DFT results

According to HSE06, BaPbS2 (space group Pm) has a theoretical bandgap energy of 1.82 eV.
At the PBEsol level, LiZrAsO$_{5}$ (space group No. 15) shows a theoretical bandgap energy of 3.66 eV.
At the r2SCAN-L level, TaCoGe (space group P4/nmm) (+1.5% uniaxial strain along [001]) shows a theoretical bandgap energy of 0.00 eV.
At the HSEsol level, La$_{2}$Rh$_{3}$Ge (space group No. 166) (-4.5% isotropic strain within the (0001) plane) shows a theoretical bandgap energy of 0.00 eV.